{"compound": "triclinic Ge4SeS3", "space_group": "P-1", "system": "Ir_Ge, ordered alloy, Wyckoff 2i, site coordination 2 S + 1 Se, d_avg = 2.48 Å", "method": "DD-RSH-CAM", "distance from the Ir atom to its nearest neighbour, S (charge +1) [Å]": 2.36, "displacement of the Ir atom from the lattice site (charge +1) [Å]": 0.90, "distance from the Ir atom to its nearest neighbour, S (charge 0) [Å]": 2.35, "displacement of the Ir atom from the lattice site (charge 0) [Å]": 0.89, "distance from the Ir atom to its nearest neighbour, S (charge -1) [Å]": 2.34, "displacement of the Ir atom from the lattice site (charge -1) [Å]": 0.92}